First-principles data

DFT (PBEsol) predicts that CaTiO3 perovskite with 2 In on Ti sites and 1 oxygen vacancy per 8 f.u. (lowest-energy configuration found, zero stress, space group P1, pseudocubic axes with a ≤ b ≤ c) (remark: not checked against measurements; the cell is polar, so this may be a frozen ferroelectric's response; includes local shifts around the defects) has an ionic polarization P_ion (nominal charges) of 8.4 μC cm⁻². ωB97M-V//ωB97X-D3(BJ) predicts that the ligand-exchange pathway from Ga(CH3)3 + SiF4 to Ga(CH3)2F + SiF3CH3 in the gas phase has a κ_Eck at 100 °C for the highest-lying TS of 1, a κ_Eck at 200 °C for the highest-lying TS of 1, a κ_Eck at 300 °C for the highest-lying TS of 1 and a κ_Eck at 400 °C for the highest-lying TS of 1.